At the DFT-PBEsol level, monoclinic MgZnW2O8 (P2) (+2.4% uniaxial strain along [001]) shows a longest Zn bond length in the first coordination shell of 2.169 Å and an avg. transverse strain ε_T of -0.738 %. According to RPBE, tetragonal Sc2O2Te (I4/mmm) has an average volume per atom of 17 Å^3/atom.